According to HSE, Ag₁₆Hg₈CrSi₇O₃₂ [No. 1] has a computed bandgap of 1.1 eV.
According to HSE06, as a correction to r2SCAN+rVV10, a (112̄0) slab of TlGe₃SbTe₅ [No. 160] (remark: a learned potential puts a cut that couldn't be used 0.15 J/m² lower) has a HSE06 ionization potential of the most stable surface of 4.60 eV and an EA (HSE06) of 4.02 eV.
According to r2SCAN+rVV10, against HSE06's band edges, Zn on Si's site in Ag2CdSiTeSe3 [Cm] has an acceptor CTL w.r.t. VBM of 0.03 eV and an ionization energy of the deepest defect level, measured from the nearer band edge of 0.55 eV.
At the r²SCAN level, tantalum arsenide [No. 225] (NM calculation) shows a computed bandgap of 0.0 eV.